Simulation summary

With PBE0-D3(BJ)//ωB97X-D3(BJ), we obtain for the electron-induced loss of a singly charged hydrogen cation from gas-phase IrH(CO) leaving neutral Ir(CO) and 2 free electrons (remark: not checked against measurements; includes a large, rough spin-orbit shift) a thermochemical threshold energy at 0 K of 16.33 eV.
With PBE0-D3(BJ)//ωB97X-D3(BJ), we obtain for the gas-phase ion-pair formation e⁻ + NHCl2 → NCl2⁺ + H⁻ + e⁻ (remark: not checked against measurements) a thermochemical threshold energy at 0 K of 12.69 eV.
With ωB97M-V//ωB97X-D3(BJ), we obtain for the H⁻ + CH2FCH⁺ (rearranged) ion-pair channel of gas-phase CH2FCH2 under electron impact (parent molecule: 2-fluoroethyl radical) (remark: not checked against measurements) a thermochemical threshold energy at 0 K of 10.68 eV.
Calculations on the gas-phase ion-pair formation e⁻ + Te(OH)(OiPr) → Te(OH)⁻ + OiPr⁺ (rearranged) + e⁻ with CCSD(T)//ωB97X-D3(BJ) (remark: not checked against measurements) yield a thermochemical threshold energy at 0 K of 6.41 eV.
Calculations on the Cl⁻ + TaFCl2⁺ ion-pair channel of gas-phase TaFCl3 under electron impact with r2SCAN-D4//ωB97X-D3(BJ) (remark: not checked against measurements) yield a thermochemical threshold energy at 0 K of 8.48 eV.
Calculations on the gas-phase dissociative ionization e⁻ + Ge(vinyl)4 → Ge(vinyl)3⁺ + C2H3 + 2 e⁻ with ωB97M-V//ωB97X-D3(BJ) (remark: not checked against measurements) yield a thermochemical threshold energy at 0 K of 9.74 eV.
With r2SCAN-D4//ωB97X-D3(BJ), we obtain for the gas-phase dissociative ionization e⁻ + Mo(PF3)5 → Mo(PF3)4⁺ + PF3 + 2 e⁻ (remark: not checked against measurements) a thermochemical threshold energy at 0 K of 9.92 eV.
With PBE0-D3(BJ)//ωB97X-D3(BJ), we obtain for PF3⁻ formation via Cr atom loss upon electron attachment to gas-phase Cr(PF3) (remark: not checked against measurements) a thermochemical threshold energy at 0 K of 0.32 eV.
Calculations on the gas-phase dissociative electron attachment e⁻ + WCl5(NEtMe) → WCl4(NEtMe)⁻ + Cl with r2SCAN-D4//ωB97X-D3(BJ) (remark: not checked against measurements) yield a thermochemical threshold energy at 0 K of -0.05 eV.
Calculations on the gas-phase dissociative ionization e⁻ + W(OMe)4 → W(OMe)3 + OCH3⁺ (rearranged) + 2 e⁻ with r2SCAN-D4//ωB97X-D3(BJ) (remark: not checked against measurements) yield a thermochemical threshold energy at 0 K of 11.58 eV.
With PBE0-D3(BJ)//ωB97X-D3(BJ), we obtain for the gas-phase dissociative ionization e⁻ + Mg(OH)(OtBu) → Mg(OtBu) + OH⁺ + 2 e⁻ (remark: not checked against measurements) a thermochemical threshold energy at 0 K of 17.32 eV.
Calculations on VOCl⁻ formation by electron attachment to gas-phase VO2Cl with loss of a neutral oxygen atom with CCSD(T)//ωB97X-D3(BJ) (remark: not checked against measurements; a large triples correction) yield a thermochemical threshold energy at 0 K of 4.06 eV.
Calculations on the gas-phase dissociative ionization e⁻ + SnH(NMe2)2 → Sn(NMe2)2⁺ + H + 2 e⁻ with B2GP-PLYP-D3(BJ)//ωB97X-D3(BJ) (remark: not checked against measurements) yield a thermochemical threshold energy at 0 K of 8.09 eV.
Calculations on the gas-phase dissociative ionization e⁻ + GeH2(NH2) → GeH(NH2)⁺ + H + 2 e⁻ with B2GP-PLYP-D3(BJ)//ωB97X-D3(BJ) (remark: not checked against measurements) yield a thermochemical threshold energy at 0 K of 10.30 eV.
Calculations on the gas-phase dissociative electron attachment e⁻ + MoO2Cl(OEt) → MoO2(OEt) + Cl⁻ with ωB97M-V//ωB97X-D3(BJ) (remark: not checked against measurements) yield a thermochemical threshold energy at 0 K of 0.62 eV.
Calculations on the gas-phase dissociative electron attachment e⁻ + MoOCl(NEt2) → MoCl(NEt2) + O⁻ with r2SCAN-D4//ωB97X-D3(BJ) (remark: not checked against measurements; a ground state's spin is unsure) yield a thermochemical threshold energy at 0 K of 5.15 eV.